{"compound": "amorphous HfO2 with 6.7 OH/nm²", "system": "reaction [C4H9S]* + Y(MeCp)3 → MeCp* + [C4H9S]Y(MeCp)2 (Y(MeCp)3 = tris(methylcyclopentadienyl)yttrium) at a full inhibitor layer of butanethiol (bound by BuSH + OH* → C4H9S* + H2O; 3.3 per nm²), slab cell with a surface area of 1.19 nm²", "method": "ωB97M-V//r²SCAN+rVV10", "remark": "not checked against measurements; one patch of a glass that a learned potential made", "ΔE, separated reactants → separated products [eV]": 1.05}